First-principles data

BaCaBiTaO6 [Cm]
functional: SevenNet-0 (machine-learned potential)
remark: without LO-TO splitting
highest phonon wavenumber at q = 0 (without LO–TO splitting): 727 cm-1

Cd3Hg2SeTe4 [I-4m2]
functional: SG4
remark: without LO-TO splitting
highest phonon wavenumber at q = 0 (without LO–TO splitting): 157 cm-1

Zn3RhGa2 [Immm]
functional: MACE-MPA-0 (machine-learned potential)
remark: without LO-TO splitting
highest phonon wavenumber at q = 0 (without LO–TO splitting): 260 cm-1

BaCa3Se4 [Cmmm]
functional: r²SCAN
remark: without LO-TO splitting
highest phonon wavenumber at q = 0 (without LO–TO splitting): 228 cm-1

Ag2Ga2STe3 [C2]
functional: GGA-PBEsol
remark: without LO-TO splitting
highest phonon wavenumber at q = 0 (without LO–TO splitting): 307 cm-1

CuAlSnSe4 [I-4], +2% biaxial strain in the (001) plane, other dimensions held
functional: DFT-LDA
remark: without LO-TO splitting
highest phonon wavenumber at q = 0 (without LO–TO splitting): 341 cm-1

Ba5Ta4O15 [P-3m1], +3% biaxial strain in the (0001) plane
functional: GGA-PBEsol
remark: without LO-TO splitting
highest phonon wavenumber at q = 0 (without LO–TO splitting): 825 cm-1

Pt2AgAu5 [I4/mmm], -3% uniaxial strain along [110], other dimensions held
functional: GGA-PBEsol
remark: without LO-TO splitting
highest phonon wavenumber at q = 0 (without LO–TO splitting): 193 cm-1

Rb2ZrCl4Br2 [I4/m]
functional: HSE
remark: without LO-TO splitting
highest phonon wavenumber at q = 0 (without LO–TO splitting): 306 cm-1

Kr [Pm-3n], at 3 GPa
functional: optPBE-vdW
remark: without LO-TO splitting
highest phonon wavenumber at q = 0 (without LO–TO splitting): 147 cm-1

laitakarite (Bi4Se3) [R-3m]
functional: vdW-DF3-opt1
remark: without LO-TO splitting
highest phonon wavenumber at q = 0 (without LO–TO splitting): 159 cm-1

CaIr2Al3 [P4/mmm]
functional: rev-vdW-DF2
remark: without LO-TO splitting
highest phonon wavenumber at q = 0 (without LO–TO splitting): 402 cm-1